Computed values

β-Ga2O3/β-Al1.25In0.25Ga0.5O3 heterojunction on a (001) β-AlGaO3 substrate | a dielectric-dependent hybrid + SOC | electron barrier from the first layer into the second 0.668 eV | calculated first layer's gap 5.26 eV | calculated second layer's gap 6.07 eV
Ba3GaO5 [I4/mcm, tetragonal] | DFT (r2SCAN) | volume 17.2 Å³/atom
Ba3O7Sn2 [I4/mmm, tetragonal] | derived from HSE06 and from an estimate of the branch point (r²SCAN) | shifted height of the branch point above the conduction-band bottom -0.372 eV
TaC (001) (rock salt structure)/W (110) interface | r²SCAN+rVV10 | work of separation 3.99 J/m² | work of adhesion (at most twice the metal's surface energy) 3.99 J/m² | contact angle 88.9 degrees | spacing 1.51 Å
Nb3Si (100) [P42/n] with a ScS (100) [Fm-3m] overlayer | r²SCAN+rVV10 | work of separation 2.21 J/m² | shortest distance across 2.47 Å | contact potential -0.850 eV
LaAlO3 (110) [Pm-3m] with a NbC (100) [Fm-3m] overlayer | r²SCAN+rVV10 (remark: this method failed a lab check: work of separation) | work of separation 1.28 J/m²
Ge/Zn0.5625Cd0.4375S heterojunction on a (110) Zn0.5625Cd0.4375S substrate | HSE06 + SOC | hole barrier from the first layer into the second 2.14 eV | calculated first layer's gap 0.633 eV | calculated second layer's gap 2.67 eV
P3121 BaZnO2(0001) on P63/mmc MoTe2(0001) | r²SCAN+rVV10 with HSE06 band edges | valence offset (film less substrate) -0.324 eV | conduction offset (film less substrate) 2.45 eV
R-3c Ga2O3(10-11) on P42/mnm SnO2(100) | r²SCAN+rVV10 | work of separation 1.39 J/m² | shortest distance across 1.92 Å | interface dipole 0.463 eV
MgGeP2 (001) [I-42d] with a ScAl3 (100) [Pm-3m] overlayer | r²SCAN+rVV10 | shortest distance across 2.34 Å
Co (10-10)–monolayer arsenene interface | r²SCAN+rVV10 (remark: the sheet didn't stay whole) | unrelaxed work of separation 1.92 J/m² | spacing 1.94 Å | work function of the contact 4.80 eV | change of vacuum level on adding the sheet -0.399 eV
Ir3Sr/a-HfSiO4 stack | r²SCAN with HSE06 band edges (remark: a learned potential made the glass; doubtful) | hole barrier 4.89 eV
Gd2O3 (110) [Ia-3] with an Al (110) [Fm-3m] overlayer | r²SCAN+rVV10 (remark: this method failed a lab check: work of separation) | work of separation 1.67 J/m²
HgCdTe2 (001) [P-4m2] [zincblende (100)]/InSb (100) [F-43m] heterostructure | r²SCAN+rVV10 with HSE06 band edges | valence offset (film less substrate) -0.510 eV | conduction offset (film less substrate) -0.167 eV
Gd3BiO3 (100) [C2/m] with a LaCuOS (102) [P4/nmm] overlayer | r²SCAN+rVV10 | work of separation 1.29 J/m² | shortest distance across 2.34 Å | interface dipole -0.618 eV
eta2-CuAl [C2/m] | DFT (r2SCAN) | energy of formation -0.24 eV/atom; vs experiment: formation enthalpy -39.9 kJ/mol, or -0.207 eV/atom (η2)